| Formula | Symmetry | Case | Method | Frequency of the lowest Γ-point optical mode (negative values denote imaginary frequencies) [cm-1] |
|---|---|---|---|---|
| Mn2CoZn | P4mm | at 2.5 GPa | r2SCAN meta-GGA | 175.1 |